| compound | system | functional | r_max(Al–N), adsorbate-internal bonds [Å] | r(C–N) within the adsorbate [Å] |
|---|---|---|---|---|
| Al(N(CH3)2)3 adsorbed on Al-terminated θ-CuAl2(001) precovered with 6.6 I per nm² | 1.83 nm² cell | rev-vdW-DF2 | 1.80 | 1.45 |